DFT results

Task: estimate the r2SCAN + T-matrix and Boltzmann transport result for O on the Ge site in zincblende Ge0.5Si0.5 (F-43m, #216) (ordered structure, neutral defect, O relaxed off-site, resembling an interstitial–vacancy pair) (remark: this method missed its lab check; the real, disordered material conducts heat much less well).
Answer: lattice contribution to the thermal conductivity at 300 K with 1 × 10¹⁷ defects per cm³ 126 W/mK, lattice thermal conductivity at 300 K for a defect concentration of 1 × 10¹⁸ cm⁻³ 116 W/mK, lattice thermal conductivity at 300 K for a defect concentration of 1 × 10¹⁹ cm⁻³ 77.5 W/mK, lattice contribution to the thermal conductivity at 300 K with 1 × 10²⁰ defects per cm³ 30.8 W/mK and phonon thermal conductivity at 300 K and a defect density of 1 × 10²¹ cm⁻³ 10.0 W/mK

Task: estimate the r2SCAN + T-matrix and Boltzmann transport result for Pt on the Si site in 3C-silicon carbide (F-43m, #216) (1×10²⁰ cm⁻³ of defects in the +2 charge state, neglecting phonon-carrier scattering) (remark: this method missed its lab check on dopants that give free carriers).
Answer: κL (300 K, defect mass perturbation only) 174 W/mK

Task: estimate the r2SCAN + T-matrix and Boltzmann transport result for Mg on C's site in C (Fd-3m) (charge -2, no free-carrier scattering, 1e20 defects/cm³) (remark: this method missed its lab check on dopants that give free carriers).
Answer: κL (300 K, boundary MFP 20 nm) 60.3 W/mK, κL (300 K, boundary MFP 100 nm) 155 W/mK and κL (300 K, boundary MFP 1000 nm) 305 W/mK

Task: estimate the HSE06 (partly with r2SCAN force constants) + T-matrix and Boltzmann transport result for Mg on the Ga site in monoclinic gallium(III) oxide (Ga_oct site, charge state -1, n_def = 1 × 10²⁰ cm⁻³, scattering by free carriers not included, isotropic average) (remark: the same calculation in r2SCAN missed its lab check on dopants that give free carriers; the defect's scattering is probably a little low).
Answer: κL (300 K, boundary MFP 20 nm) 5.40 W/mK, κL (300 K, boundary MFP 100 nm) 8.64 W/mK and κL (300 K, boundary MFP 1000 nm) 13.0 W/mK

Task: estimate the PBEsol (partly with r2SCAN force constants) + T-matrix and Boltzmann transport result for Sn on the In site in indium phosphide (InP) (1×10²⁰ cm⁻³ of defects in the +1 charge state, neglecting phonon-carrier scattering) (remark: the same calculation in r2SCAN missed its lab check on dopants that give free carriers; the defect's scattering is probably a little low).
Answer: κ_lat at 300 K with the defect modeled as a pure force-constant perturbation 41.7 W/mK

Q: What does PBEsol (partly with r2SCAN force constants) + T-matrix and Boltzmann transport give for H on N's site in wurtzite AlN (P63mc) (charge +2, no free-carrier scattering, 1e20 defects/cm³, averaged over directions) (remark: the same calculation in r2SCAN missed its lab check on dopants that give free carriers; the defect's scattering is probably a little low)?
A: The κ_lat at 300 K with the defect modeled as a pure force-constant perturbation is 149 W/mK.

Q: What does PBEsol (partly with r2SCAN force constants) + T-matrix and Boltzmann transport give for P on the Al site in aluminum arsenide (AlAs) (neutral defects at 1e20 cm⁻³) (remark: the same calculation in r2SCAN missed its lab check; from a small supercell, whose images affect the defect strongly; the force constants are rough)?
A: The κL (300 K, boundary MFP 20 nm) is 5.91 W/mK, the κL (300 K, boundary MFP 100 nm) is 11.0 W/mK and the κL (300 K, boundary MFP 1000 nm) is 16.8 W/mK.

Task: estimate the HSE06 (partly with r2SCAN force constants) + T-matrix and Boltzmann transport result for interstitial H in beta-silicon nitride (P63/m, #176) (defects of charge -1 at 1×10²⁰ cm⁻³, no scattering by free electrons or holes, mean over crystal directions) (remark: the same calculation in r2SCAN missed its lab check on dopants that give free carriers; the defect's scattering is probably a little low; this method makes the pure crystal's conductivity far too high).
Answer: lattice thermal conductivity at 300 K with defect scattering from force-constant changes only (defect mass neglected) 141 W/mK

Q: What does PBEsol (partly with r2SCAN force constants) + T-matrix and Boltzmann transport give for Zr on the B site in zincblende boron phosphide (+1 charge state, Zr displaced from the lattice site on relaxation, without phonon–carrier scattering) (remark: the same calculation in r2SCAN missed its lab check on dopants that give free carriers; rough, as it's largely extrapolated to long waves; from a small supercell, whose images affect the defect strongly)?
A: The phonon thermal conductivity at 300 K and a defect density of 1 × 10²¹ cm⁻³ is 37.9 W/mK.

Task: estimate the PBEsol (partly with r2SCAN force constants) + T-matrix and Boltzmann transport result for C on Hf's site in monoclinic HfO2 (P21/c) (neutral, C relaxed off the site, like an interstitial beside a vacancy, 1e20 defects/cm³, averaged over directions) (remark: the same calculation in r2SCAN missed its lab check; the host's anharmonic force constants fit less well than usual).
Answer: κL (300 K, boundary MFP 20 nm) 4.24 W/mK, κL (300 K, boundary MFP 100 nm) 6.10 W/mK and κL (300 K, boundary MFP 1000 nm) 8.30 W/mK

Task: estimate the PBEsol (partly with r2SCAN force constants) + T-matrix and Boltzmann transport result for interstitial N in silicon (Si) (1×10²⁰ cm⁻³ of defects in the +1 charge state, neglecting phonon-carrier scattering) (remark: the same calculation in r2SCAN missed its lab check on dopants that give free carriers; from a small supercell, whose images affect the defect strongly; rough, as an atom is too loosely held to be harmonic).
Answer: κL (300 K, boundary MFP 20 nm) 11.6 W/mK, κL (300 K, boundary MFP 100 nm) 20.9 W/mK and κL (300 K, boundary MFP 1000 nm) 30.4 W/mK

Q: What does r2SCAN + T-matrix and Boltzmann transport give for the nitrogen monovacancy (V_N) in gallium nitride (GaN) (defects of charge +3, no scattering by free electrons or holes, mean over crystal directions) (remark: this method missed its lab check on dopants that give free carriers; the defect's scattering is probably a little low; a lower structure may have been missed; this charge state may not be the stable one)?
A: The lattice contribution to the thermal conductivity at 300 K with 1 × 10¹⁷ defects per cm³ is 240 W/mK, the lattice thermal conductivity at 300 K for a defect concentration of 1 × 10¹⁸ cm⁻³ is 233 W/mK, the lattice thermal conductivity at 300 K for a defect concentration of 1 × 10¹⁹ cm⁻³ is 192 W/mK, the lattice contribution to the thermal conductivity at 300 K with 1 × 10²⁰ defects per cm³ is 93.5 W/mK and the phonon thermal conductivity at 300 K and a defect density of 1 × 10²¹ cm⁻³ is 30.2 W/mK.

Task: estimate the r2SCAN + T-matrix and Boltzmann transport result for Y on the Ga site in indium gallium zinc oxide (ZnInGaO4) (R3m, #160) (ordered structure, neutral defects, concentration 1 × 10²⁰ cm⁻³, directionally averaged) (remark: this method missed its lab check; the real, disordered material conducts heat much less well).
Answer: κL (300 K, boundary MFP 20 nm) 5.24 W/mK, κL (300 K, boundary MFP 100 nm) 9.11 W/mK and κL (300 K, boundary MFP 1000 nm) 15.5 W/mK

Task: estimate the r2SCAN + T-matrix and Boltzmann transport result for Fe on the Al site in alpha-aluminum oxide (R-3c, #167) (charge q = 0, 2S = 5, n_def = 1×10²⁰ cm⁻³, direction-averaged) (remark: this method missed its lab check; leaves out scattering by the defect's spin or reorientation).
Answer: κL (300 K, defect mass perturbation only) 36.4 W/mK and κ_lat at 300 K with the defect modeled as a pure force-constant perturbation 38.1 W/mK

Task: estimate the r2SCAN + T-matrix and Boltzmann transport result for S on the P site in gallium phosphide (GaP) (1×10²⁰ cm⁻³ of defects in the +1 charge state, neglecting phonon-carrier scattering) (remark: this method missed its lab check on dopants that give free carriers; the defect's scattering is probably a little low).
Answer: κ_lat at 300 K with the defect modeled as a pure force-constant perturbation 81.1 W/mK

Q: What does r2SCAN + T-matrix and Boltzmann transport give for P on the Ga site in gallium arsenide (GaAs) (net charge +1, 1 unpaired e⁻, 1E20 defects/cc, free-carrier scattering omitted) (remark: this method missed its lab check on dopants that give free carriers; leaves out scattering by the defect's spin or reorientation)?
A: The κL (300 K, defect mass perturbation only) is 38.0 W/mK.

Q: What does PBEsol (partly with r2SCAN force constants) + T-matrix and Boltzmann transport give for interstitial Ni in cubic boron arsenide (F-43m, #216) (neutral defects at 1e20 cm⁻³) (remark: the same calculation in r2SCAN missed its lab check)?
A: The lattice thermal conductivity at 300 K with defect scattering from force-constant changes only (defect mass neglected) is 175 W/mK.

Task: estimate the HSE06 (partly with r2SCAN force constants) + T-matrix and Boltzmann transport result for F on the N site in c-boron nitride (q = +1, 1 unpaired spin, without phonon-carrier scattering) (remark: the same calculation in r2SCAN missed its lab check on dopants that give free carriers; the defect's scattering is probably a little low; leaves out scattering by the defect's spin or reorientation; from a small supercell, whose images affect the defect strongly; rough, as an atom is too loosely held to be harmonic; rough, as its distortion may be an artifact of one k-point).
Answer: lattice contribution to the thermal conductivity at 300 K with 1 × 10¹⁷ defects per cm³ 902 W/mK, lattice thermal conductivity at 300 K for a defect concentration of 1 × 10¹⁸ cm⁻³ 875 W/mK, lattice thermal conductivity at 300 K for a defect concentration of 1 × 10¹⁹ cm⁻³ 721 W/mK, lattice contribution to the thermal conductivity at 300 K with 1 × 10²⁰ defects per cm³ 321 W/mK and phonon thermal conductivity at 300 K and a defect density of 1 × 10²¹ cm⁻³ 62.9 W/mK

Q: What does HSE06 (partly with r2SCAN force constants) + T-matrix and Boltzmann transport give for Nb on Mg's site in MgO (Fm-3m) (charge +3, no free-carrier scattering, 1e20 defects/cm³) (remark: the same calculation in r2SCAN missed its lab check on dopants that give free carriers; the defect's scattering is probably a little low)?
A: The κL (300 K, boundary MFP 20 nm) is 14.9 W/mK, the κL (300 K, boundary MFP 100 nm) is 22.2 W/mK and the κL (300 K, boundary MFP 1000 nm) is 29.7 W/mK.

Task: estimate the r2SCAN + T-matrix and Boltzmann transport result for vanadium on the Zn site in zinc oxide (ZnO) (defects of charge +3 at 1×10²⁰ cm⁻³, no scattering by free electrons or holes, mean over crystal directions) (remark: this method missed its lab check on dopants that give free carriers).
Answer: κL (300 K, defect mass perturbation only) 47.3 W/mK

Task: estimate the r2SCAN + T-matrix and Boltzmann transport result for Ga on the Ge site in argutite (germania) (defects of charge -1, no scattering by free electrons or holes, mean over crystal directions) (remark: this method missed its lab check on dopants that give free carriers; the defect's scattering is probably a little low).
Answer: lattice contribution to the thermal conductivity at 300 K with 1 × 10¹⁷ defects per cm³ 53.5 W/mK, lattice thermal conductivity at 300 K for a defect concentration of 1 × 10¹⁸ cm⁻³ 53.5 W/mK, lattice thermal conductivity at 300 K for a defect concentration of 1 × 10¹⁹ cm⁻³ 53.3 W/mK, lattice contribution to the thermal conductivity at 300 K with 1 × 10²⁰ defects per cm³ 51.5 W/mK and phonon thermal conductivity at 300 K and a defect density of 1 × 10²¹ cm⁻³ 41.6 W/mK

Task: estimate the PBEsol (partly with r2SCAN force constants) + T-matrix and Boltzmann transport result for Ti on the Al site in B3 aluminum phosphide (+1 charge state, excluding phonon scattering by free carriers) (remark: the same calculation in r2SCAN missed its lab check on dopants that give free carriers; the defect's scattering is probably a little low).
Answer: lattice contribution to the thermal conductivity at 300 K with 1 × 10¹⁷ defects per cm³ 82.6 W/mK, lattice thermal conductivity at 300 K for a defect concentration of 1 × 10¹⁸ cm⁻³ 81.7 W/mK, lattice thermal conductivity at 300 K for a defect concentration of 1 × 10¹⁹ cm⁻³ 74.6 W/mK, lattice contribution to the thermal conductivity at 300 K with 1 × 10²⁰ defects per cm³ 47.7 W/mK and phonon thermal conductivity at 300 K and a defect density of 1 × 10²¹ cm⁻³ 19.4 W/mK